Calculated properties

crystal; symmetry; functional; remark; formation energy [eV per atom]
monoclinic TaMoCo3Ni3; No. 6; r2SCAN; doubtful: it includes the strain energy of another functional's geometry; -0.06
tetragonal OsFe2Pt; No. 123; SevenNet-l3i5 (machine-learned potential); doubtful: it relaxed to a cell whose proportions differ from the given one's by over 8%; 0.01
TaGe; P63/mmc; vdW-DF-cx; doubtful: it includes the strain energy of another functional's geometry; -0.12
tetragonal RbScTa2O6; No. 121; MACE-MPA-0 (machine-learned potential); -; -2.67
orthorhombic HfNbTi2Si4; No. 47; r2SCAN; -; -0.45
MoSSe; P-3m1; rev-vdW-DF2; -; -0.85
orthorhombic BiPb2TaO6; No. 38; r2SCAN+rVV10; doubtful: it relaxed to a cell whose proportions differ from the given one's by over 8%; -1.86
cubic TiPtSi; No. 216; MACE-MPA-0 (machine-learned potential); -; -0.95